First-principles data

rhombohedral Pt2Se3 (platinum selenide) in R-3m, rhombohedral / optB86b-vdW / volume per atom 20.2 A^3/atom
orthorhombic AgPtPS2 in Cmc21, orthorhombic / rev-vdW-DF2 / volume per atom 18.4 A^3/atom